Calculated properties

Ta3C2 in Immm was studied in DFT (r2SCAN), where its volumetric mass density equals 14.64 g/cc, its E_hull (compound itself excluded from the hull) equals 54 meV/atom, its crystal binding energy relative to isolated atoms equals 8.48 eV atom⁻¹ and its electronic DOS g(E_F) equals 0.34 per eV per atom.
AgSb3 in R-3m was studied in r2SCAN+rVV10, where its volumetric mass density equals 7.59 g/cc, its E_hull (compound itself excluded from the hull) equals 110 meV/atom, its crystal binding energy relative to isolated atoms equals 2.78 eV atom⁻¹ and its electronic DOS g(E_F) equals 0.48 per eV per atom.
SrNiAl4 in Pmma was studied in DFT (r2SCAN), where its volumetric mass density equals 3.69 g/cc, its E_hull (compound itself excluded from the hull) equals 15 meV/atom, its crystal binding energy relative to isolated atoms equals 3.89 eV atom⁻¹ and its electronic DOS g(E_F) equals 0.27 per eV per atom.
NbPd7 in Cmmm was studied in DFT (r2SCAN), where its volumetric mass density equals 11.51 g/cc, its E_hull (compound itself excluded from the hull) equals 11 meV/atom, its crystal binding energy relative to isolated atoms equals 4.69 eV atom⁻¹ and its electronic DOS g(E_F) equals 0.48 per eV per atom.